At the DFT-r2SCAN level, RuMo (P-3m1) shows a mean atomic volume of 14.7 Å3/atom. At the BEEF-vdW level, Pd2RuLa3Li3 (P-62m) shows a mean atomic volume of 22.5 Å3/atom. At the DFT-HSE06 level, TiZrN2S (P63mc) shows a mean atomic volume of 13.2 Å3/atom. According to DFT-r2SCAN, Pd4MgCaNa4 (Cmmm) has a mean atomic volume of 21.6 Å3/atom.